First-principles data

At the r2SCAN+SOC level, the LaRhSi2 (010) surface (space group P21/m, #11) (d_slab = 8.2 Å) (remark: doubtful: it includes the strain energy of another functional's geometry) shows a surface energy of 1.3 J m⁻².
At the r2SCAN+rVV10 level, the (010) surface of MgNiSi (space group Pnma) (7.9 Å film) shows a surface energy of 1.7 J m⁻².
At the r²SCAN level, the TaNb4Ru5 (101) surface (space group P4/m, #83) (d_slab = 11.2 Å) shows a surface energy of 2.6 J m⁻².
At the GGA-PBEsol level, the (100) surface of In2GaAl2Sb5 (space group I-4m2) (8.9 Å film) shows a surface energy of 0.5 J m⁻².
At the optB88-vdW level, the Ta5Pd (010) surface (space group Cmmm, #65) (d_slab = 20.2 Å) (remark: doubtful: it includes the strain energy of another functional's geometry) shows a surface energy of 3.0 J m⁻².
At the DFT-LDA level, the ScSbO4 (001) surface (space group P21/c, #14) (d_slab = 13.2 Å) (remark: doubtful: it includes the strain energy of another functional's geometry) shows a surface energy of 1.7 J m⁻².
At the GGA-PBEsol level, the Zr3Fe2Cu (101) surface (space group P4/mmm, #123) (d_slab = 8.9 Å) shows a surface energy of 2.3 J m⁻².
At the r2SCAN+rVV10 level, the NbNi4 (001) surface (space group Imma, #74) (d_slab = 12.2 Å) shows a surface energy of 2.8 J m⁻².
According to GGA-PBEsol, the CdZn3Te4 (11-20) surface (space group R3m, #160) (d_slab = 10.9 Å) has a surface energy of 0.3 J m⁻².
At the HSE12s level, the LaHfAu2Ga2 (11-20) surface (space group P-6m2, #187) (d_slab = 8.9 Å) (remark: doubtful: it includes the strain energy of another functional's geometry) shows a surface energy of 1.5 J m⁻².
At the PBEsol+D3(BJ) level, the MgHg3Te4 (11-20) surface (space group R3m, #160) (d_slab = 11.5 Å) (remark: doubtful: it includes the strain energy of another functional's geometry) shows a surface energy of 0.5 J m⁻².
According to HSE, the MgAgCuIn (110) surface (space group F-43m, #216) (d_slab = 4.6 Å) (remark: doubtful: it includes the strain energy of another functional's geometry) has a surface energy of 0.8 J m⁻².
According to r²SCAN, the Ta2NbWRu2 (100) surface (space group Cmmm, #65) (d_slab = 8.9 Å) has a surface energy of 2.7 J m⁻².
According to MACE-MPA-0 (machine-learned potential), the Y2S3 (010) surface (space group Pnma, #62) (d_slab = 5.7 Å) has a surface energy of 0.8 J m⁻².
According to SCAN, the (100) surface of Ba2HgAsSb (space group P21/m) (15.3 Å film) (remark: doubtful: it includes the strain energy of another functional's geometry) has a surface energy of 0.3 J m⁻².
At the DFT-LDA level, the Mg2Zn3S5 (100) surface (space group I-4m2, #119) (d_slab = 7.7 Å) (remark: doubtful: it includes the strain energy of another functional's geometry) shows a surface energy of 0.7 J m⁻².